DFT (r2SCAN) gives a Ga atom (bonded to 4 O; 3.37 Å from the defect) at interstitial H (charge +1; as a hydroxyl; nearest metals Zn at 2.4 Å, Zn at 2.4 Å, Zn at 2.6 Å, Ga at 2.7 Å and Zn at 2.7 Å) in amorphous gallium-zinc oxide (1:1 Ga:Zn) (remark: such values missed their lab check; a learned potential made the glass; includes a lasting rearrangement of the glass) a C_Q (e²qQ/h) of ⁷¹Ga of -5.4 MHz and a quadrupole asymmetry parameter η of 0.56.
hybrid DFT (HSE06) predicts that interstitial O near the interface of SiO2 on Si0.75Ge0.25(001) strained to Si (0.1 Å into the Si0.75Ge0.25 from interface 1, bonded to 2 Si at charge 0, bonded to 2 Si at charge -2) (remark: one site in one model; its rebonding leaves an atom further out short of a bond) has a net spin moment, q = -1 of 1 μ_B, a length of the shortest bond formed by the O atom, with Si, charge state -1 of 1.606 Å, an IAO partial charge on O (charge state -1) of -0.92 e and a Hirshfeld spin on the main spin-bearing atom, Si, q = -1 of 0.50 μ_B.
LAK on r2SCAN geometries gives an O atom (bonded to 2 Ga and 1 Zn; 3.35 Å from the defect) at an O vacancy holding one H (charge +1; as H on metal; the missing O was bonded to 2 In and 1 Ga; nearest metals In at 1.9 Å, In at 2.1 Å, Ga at 2.8 Å, Zn at 3.3 Å and Ga at 3.4 Å) in a-InGaZnO (In:Ga:Zn = 1:3:2) (remark: such values missed their lab check; a learned potential made the glass) a nuclear quadrupole coupling constant C_Q of ¹⁷O of 4.81 MHz.
HISS gives N substituting for O near the a-HfO2/a-InGaZn4O7 interface (1.7 Å into the amorphous HfO2 from interface 2, at a site bonded to 3 Hf) (remark: one site in one model; includes a wider rearrangement of the stack; not converged with the cell's size; the same calculation in HSE06 missed its lab check) an effective correlation energy U (negative for negative-U behavior), charge state +4 of 1.12 eV.
optB86b-vdW on r2SCAN geometries gives Bi diffusion via vacancies in Ti2AlN [P6_3/mmc, #194] (on Al's site, paired with a vacancy of Al) (remark: not checked against measurements; activation energies built on it missed their lab check) a migration energy in the (001) plane of 0.76 eV and a highest transition-state energy among the impurity hops, referenced to the ground-state impurity–vacancy complex of 0.48 eV.
optB88-vdW//rev-vdW-DF2 predicts that Al(CH3CH(CH2)CH3)Br2(ads) on Al-terminated ZrAl3(110) in the D0₂₃ structure (remark: the same calculation in rev-vdW-DF2 missed its lab check) has a chemisorption or physisorption energy (negative if bound) of -2.20 eV and an E_f (vs. Al(s), HBr(g), CH4(g), H2(g)) of -2.05 eV.
HSE06 on r2SCAN geometries gives N_C at the C core of the vacancy-type Frank partial dislocation in silicon carbide (SiC) [P6_3mc, #186] (4H polytype, Burgers vector 1/4[0001], line along ⟨11-20⟩, fault plane (0001), lowest core structure found, one defect per 12.3 Å of line) (remark: not checked against measurements) a most stable charge state at the dislocation core with the Fermi level at mid-gap of 1 e and a most stable charge state in the bulk with the Fermi level at mid-gap of 1 e.
DFT (r2SCAN) gives a Ga atom (bonded to 4 O; 3.71 Å from the defect) at interstitial H (charge -1; as H on metal; nearest metals Ga at 1.6 Å, Zn at 1.8 Å, Ga at 2.9 Å, Ga at 3.2 Å and Zn at 3.2 Å) in amorphous Ga-Zn oxide (Ga:Zn = 2:1) (remark: such values missed their lab check; a learned potential made the glass; usually not the lowest form at this charge) a C_Q (e²qQ/h) of ⁷¹Ga of 11.2 MHz and a quadrupole asymmetry parameter η of 0.52.
DFT (r2SCAN) gives a Zn atom (bonded to 4 O at 1.94 to 2.02 Å) in amorphous In-Zn oxide (In:Zn = 1:2) (defect-free, quenched sample 5) (remark: such values missed their lab check; a learned potential made the glass) a ⁶⁷Zn NQCC (C_Q) of -13.5 MHz and a quadrupole asymmetry parameter η of 0.37.
LAK on r2SCAN geometries gives a Zn atom (bonded to 4 O; 3.99 Å from the defect) at an O vacancy (charge +2; the missing O was bonded to 1 In and 2 Ga; nearest metals Ga at 2.1 Å, Ga at 2.2 Å, In at 2.8 Å, In at 3.4 Å and In at 3.5 Å) in a-InGaZnO (In:Ga:Zn = 3:1:1) (remark: such values missed their lab check; a learned potential made the glass) a ⁶⁷Zn NQCC (C_Q) of -11.2 MHz.
hybrid DFT (HSE06) gives N substituting for O near the a-HfO2/a-In2O3 interface (2.3 Å into the amorphous In2O3 from interface 1) (remark: one site in one model; a metastable level; the glass itself may hold the carrier; includes a wider rearrangement of the stack; an unsure charge correction; its depth differs with its charge; this method missed its lab check) a (+7/+6) charge transition level above the VBM of amorphous In2O3 of 1.26 eV.
DD-PBE0 on HSE06 geometries predicts that Cl_O–F_O in monoclinic zirconium dioxide (charge -1, spin 1/2, on the O site with 3 Zr at a mean 2.09 Å and the O site with 3 Zr at a mean 2.09 Å, about C1 symmetry, nucleus: O with 4 Zr at 2.10 to 2.29 Å, 2.1 Å from the atom with the most spin) (remark: this charge is never the stable one) has an a_iso(¹⁷O) of 0.53 MHz, an electron–nuclear dipolar coupling constant T for ¹⁷O (A∥ = A_iso + 2T) of -6.63 MHz, a ¹⁷O quadrupole coupling constant of 0.43 MHz and a net spin within the atom's Voronoi cell of 0.073 electrons.